First-principles data

diamond cubic Si (Fd-3m), Al on Si's site next to Se on Si's site, charge 0, spin 1/2, about C3v symmetry, nucleus: Si with 3 Si at 2.34 Å and 1 Se at 2.50 Å, with the most spin, mean of 3 alike by r²SCAN on HSE06 geometries (remark: probably depends on the cell's size; the isotropic part lacks core polarization) → ²⁹Si isotropic hyperfine coupling constant -38.5 MHz, anisotropic ²⁹Si hyperfine constant b (A∥ = a + 2b) -13.3 MHz
alpha-quartz silica, defect pair of Zr replacing Si and C replacing O, charge +1, spin 1/2, about C1 symmetry, nucleus: Si with 3 O at 1.60 to 1.72 Å and 1 C at 1.82 Å, 1.82 Å from the atom with the most spin by HSE06 (remark: a lower, rearranged state exists; the isotropic part lacks core polarization) → ²⁹Si isotropic hyperfine coupling constant 25.5 MHz, anisotropic ²⁹Si hyperfine constant b (A∥ = a + 2b) -3.62 MHz